Simulation summary

| Formula | Symmetry | Method | Remark | Result |
|---|---|---|---|---|
| CaSn$_4$Te$_5$ | I4/mmm | r2SCAN+rVV10 | - | gap slope with pressure -56.9 meV/GPa; computed gap slope with log volume 2.60 eV; computed least direct gap slope with log volume 2.61 eV; hydrostatic bulk modulus 45.6 GPa |
| TiVAl | P6$_3$/mmc | DFT (r2SCAN) | metallic, and in good metals electrons carry most of the heat | bulk over shear modulus 1.33; longitudinal sound speed 7.15 km/s; transverse sound speed 4.38 km/s; mean sound speed 4.83 km/s; Debye temperature 576 K; minimum lattice thermal conductivity 1.4 W/(m K) |